Calculated properties

r2SCAN+rVV10 with HSE06 band edges gives GeO2(101) [P42/mnm] with an YSi(001) [Cmcm] overlayer, lattice match 2 (remark: this method failed a lab check: a barrier's change between two metals on one substrate) an n-type Schottky barrier height of 0.0715 eV and a p-type Schottky barrier height of 3.68 eV.
r2SCAN+rVV10 with HSE06 band edges gives MgTe(10-10) [P63mc] with a Ti(0001) [P63/mmc] overlayer, lattice match 2 (remark: this method failed a lab check: a barrier's change between two metals on one substrate) an n-type Schottky barrier height of 0.732 eV and a p-type Schottky barrier height of 2.38 eV.
r2SCAN+rVV10 with HSE06 band edges gives AlGaN2(010) [Pmc21] [wurtzite (10-10)] with a RuAl(100) [Pm-3m] overlayer (remark: this method failed a lab check: a barrier's change between two metals on one substrate) an n-type Schottky barrier height of 2.24 eV and a p-type Schottky barrier height of 2.15 eV.
r2SCAN+rVV10 with HSE06 band edges gives Im-3m Fe(111) on Fm-3m Cs2SnCl6(111) (remark: this method failed a lab check: a barrier's change between two metals on one substrate) an n-type Schottky barrier height of -0.163 eV and a p-type Schottky barrier height of 4.08 eV.
r2SCAN+rVV10 with HSE06 band edges gives BaO(100) [Fm-3m] with a Rh2P(100) [Fm-3m] overlayer, lattice match 2 (remark: this method failed a lab check: a barrier's change between two metals on one substrate) an n-type Schottky barrier height of 0.841 eV and a p-type Schottky barrier height of 2.39 eV.
r2SCAN+rVV10 with HSE06 band edges predicts that ML ZrS3 on a Pt(110) electrode (remark: the sheet didn't stay whole; this method failed a lab check: a barrier's change between two contacts, against spectra) has an n-type Schottky barrier height of 0.380 eV and a p-type Schottky barrier height of 1.64 eV.
r2SCAN+rVV10 with HSE06 band edges predicts that Pd(001) on BeO(10−10) (wurtzite structure) has an n-type Schottky barrier height of 5.72 eV.
r2SCAN+rVV10 with HSE06 band edges gives CaO(100) [Fm-3m] with a Pt2Ge(10-11) [P-62m] overlayer (remark: this method failed a lab check: a barrier's change between two metals on one substrate) an n-type Schottky barrier height of 3.11 eV and a p-type Schottky barrier height of 2.20 eV.
r2SCAN with HSE06 band edges gives the ZnS(001)–WC interface (remark: this method failed a lab check: a barrier's change between two contacts on one III–V crystal; this method failed a lab check: a barrier's change between two nitrides or other such compounds on Si or Ge) an n-type Schottky barrier height of 1.31 eV and a p-type Schottky barrier height of 2.05 eV.
r2SCAN+rVV10 with HSE06 band edges gives LaCuOS(001) [P4/nmm] with a PaIr3(100) [Pm-3m] overlayer (remark: this method failed a lab check: a barrier's change between two metals on one substrate) an n-type Schottky barrier height of 1.81 eV and a p-type Schottky barrier height of 1.05 eV.
r2SCAN with HSE06 band edges predicts that the BAs(110)–Mo interface (remark: this method failed a lab check: a barrier's change between two contacts on one III–V crystal; this method failed a lab check: a barrier's change between two nitrides or other such compounds on Si or Ge) has an n-type Schottky barrier height of 1.37 eV and a p-type Schottky barrier height of 0.395 eV.
r2SCAN+rVV10 with HSE06 band edges gives BN(0001) [P63/mmc] with a TiN(100) [Fm-3m] overlayer (remark: this method failed a lab check: a barrier's change between two metals on one substrate) an n-type Schottky barrier height of 1.40 eV and a p-type Schottky barrier height of 4.12 eV.
r2SCAN+rVV10 with HSE06 band edges gives ML WSSe (Se side down) on an In(101) electrode (remark: this method failed a lab check: a barrier's change between two contacts, against spectra) an n-type Schottky barrier height of 0.677 eV and a p-type Schottky barrier height of 1.25 eV.
r2SCAN with hybrid band edges predicts that the interface between amorphous BTaO4 and GaN (remark: a learned potential made the glass; this method failed a lab check: barrier for electrons) has a conduction band offset (BTaO4 minus GaN) of 1.71 eV.
r2SCAN+rVV10 with HSE06 band edges gives AlSb(110) [F-43m] with a PdCoO2(01-12) [R-3m] overlayer (remark: this method failed a lab check: a barrier's change between two metals on one substrate) an n-type Schottky barrier height of 0.867 eV and a p-type Schottky barrier height of 0.687 eV.
r2SCAN+rVV10 with HSE06 band edges predicts that SrO(100) [Fm-3m] with a Pd2Si(11-21) [P-62m] overlayer (remark: this method failed a lab check: a barrier's change between two metals on one substrate) has an n-type Schottky barrier height of 2.37 eV and a p-type Schottky barrier height of 2.40 eV.
r2SCAN with HSE06 band edges gives the Si(110)–Rh2Si interface an n-type Schottky barrier height of 0.566 eV and a p-type Schottky barrier height of 0.553 eV.
r2SCAN+rVV10 with HSE06 band edges predicts that ML antimonene on a NbSe2 electrode (remark: this method failed a lab check: a barrier's change between two contacts, against spectra) has an n-type Schottky barrier height of 1.45 eV and a p-type Schottky barrier height of 0.0152 eV.
r2SCAN+rVV10 with HSE06 band edges predicts that the interface between Cr(110) and LaScO3(001) has an n-type Schottky barrier height of 1.24 eV.
r2SCAN+rVV10 with HSE06 band edges gives Fm-3m Pt(111) on Pnma P2O5(100) (remark: this method failed a lab check: a barrier's change between two metals on one substrate) an n-type Schottky barrier height of 1.91 eV and a p-type Schottky barrier height of 5.70 eV.
r2SCAN+rVV10 with HSE06 band edges gives the interface between RuAl(110) and Ca-terminated CaZrO3(010) an n-type Schottky barrier height of 1.99 eV.
r2SCAN with hybrid band edges predicts that the interface between amorphous Mg2Ta2O7 and 4H-SiC (remark: a learned potential made the glass; this method failed a lab check: barrier for electrons) has a conduction band offset (Mg2Ta2O7 minus 4H-SiC) of 0.612 eV.
r2SCAN+rVV10 with HSE06 band edges predicts that R-3m LiPb(01-12) on P-3m1 Cs2PtC2(11-20) (remark: this method failed a lab check: a barrier's change between two metals on one substrate) has an n-type Schottky barrier height of 0.728 eV and a p-type Schottky barrier height of 0.787 eV.
r2SCAN with HSE06 band edges gives the InGaAs2(110)–Mo interface (remark: this method failed a lab check: a barrier's change between two contacts on one III–V crystal; this method failed a lab check: a barrier's change between two nitrides or other such compounds on Si or Ge) an n-type Schottky barrier height of -0.216 eV and a p-type Schottky barrier height of 0.735 eV.
r2SCAN+rVV10 with HSE06 band edges gives I4/mmm TiAl3(112) on P63mc GaN(11-20) (remark: this method failed a lab check: a barrier's change between two metals on one substrate) an n-type Schottky barrier height of 0.870 eV and a p-type Schottky barrier height of 2.33 eV.
r2SCAN+rVV10 with HSE06 band edges gives ZnO(0001)A [P63mc] with a Co(0001) [P63/mmc] overlayer (remark: this method failed a lab check: a barrier's change between two metals on one substrate) an n-type Schottky barrier height of 0.592 eV and a p-type Schottky barrier height of 1.93 eV.
r2SCAN+rVV10 with HSE06 band edges gives P63/mmc Ru(0001) on P42/mnm MgSb2O6(101) (remark: this method failed a lab check: a barrier's change between two metals on one substrate) an n-type Schottky barrier height of 0.0648 eV and a p-type Schottky barrier height of 3.21 eV.
r2SCAN+rVV10 with HSE06 band edges gives TiO2(100) [P42/mnm] with an Ag(111) [Fm-3m] overlayer (remark: this method failed a lab check: a barrier's change between two metals on one substrate) an n-type Schottky barrier height of 0.465 eV and a p-type Schottky barrier height of 2.91 eV. In experiments on Ag on TiO2, the Schottky barrier for electrons is 0.9 eV (approximate, junction annealed in air at 250 C, I-V).
r2SCAN+rVV10 with HSE06 band edges predicts that ZnPdF6(01-12) [R-3] with a Pt(111) [Fm-3m] overlayer (remark: this method failed a lab check: a barrier's change between two metals on one substrate) has an n-type Schottky barrier height of 0.652 eV and a p-type Schottky barrier height of 3.25 eV.
r2SCAN with hybrid band edges predicts that amorphous SrZrO3 on 4H-SiC (remark: a learned potential made the glass; this method failed a lab check: barrier for electrons) has a conduction band offset (SrZrO3 minus 4H-SiC) of -0.293 eV.
r2SCAN+rVV10 with HSE06 band edges gives BeS(110) [F-43m] with a Mo3B2(201) [P4/mbm] overlayer (remark: this method failed a lab check: a barrier's change between two metals on one substrate) an n-type Schottky barrier height of 1.78 eV and a p-type Schottky barrier height of 2.30 eV.
r2SCAN+rVV10 with HSE06 band edges gives ML PtTe2 on a NiAl(110) electrode (remark: this method failed a lab check: a barrier's change between two contacts, against spectra) an n-type Schottky barrier height of 0.855 eV and a p-type Schottky barrier height of -0.204 eV.